ordered Hf0.5Ti1.5C (P-3m1), Mn_Hf defect, 25% Mn-doped by PBEsol+DMFT → largest screened d-shell local moment in the paramagnetic phase 1.303 μB, max. instantaneous d moment 2.343 μB
ordered NaAl0.75Ga0.25PH (Cm) by r2SCAN meta-GGA → crystallographic density Dx 2.239 g cm⁻³, mean nearest-neighbour distance 2.011 Å, unit-cell parameter a 22.44 Å, unit-cell parameter b 3.849 Å, c-axis lattice parameter 6.664 Å, β angle of the conventional unit cell 107.3 degrees